{"compound": "amorphous Ga2O3", "system": "O atom (bonded to 3 Ga; 2.86 Å from the defect) at an O vacancy holding one H (charge +1; as H on metal; the missing O was bonded to 3 Ga; nearest metals Ga at 1.9 Å, Ga at 2.2 Å, Ga at 2.2 Å, Ga at 3.2 Å and Ga at 3.4 Å)", "method": "DFT (r2SCAN)", "remark": "not checked against measurements; a learned potential made the glass; without the cell's charged background, about 0.2 eV higher per unit of positive charge; with the core hole its sign may differ", "initial-state O 1s binding-energy shift (relative to its element's mean in the defect-free film) [eV]": 0.96, "initial-state O 1s binding-energy shift (relative to the same atom without the defect) [eV]": 0.36}
{"compound": "amorphous In-Zn oxide (In:Zn = 1:2)", "system": "O atom (bonded to 2 In and 2 Zn; 3.00 Å from the defect) at an O vacancy (charge 0; the missing O was bonded to 2 In and 2 Zn; nearest metals In at 1.5 Å, Zn at 1.9 Å, Zn at 2.4 Å, In at 2.5 Å and Zn at 2.9 Å)", "method": "DFT (r2SCAN)", "remark": "not checked against measurements; a learned potential made the glass; includes a lasting rearrangement of the glass; with the core hole its sign may differ", "initial-state O 1s binding-energy shift (relative to its element's mean in the defect-free film) [eV]": 0.00, "initial-state O 1s binding-energy shift (relative to the same atom without the defect) [eV]": 0.14}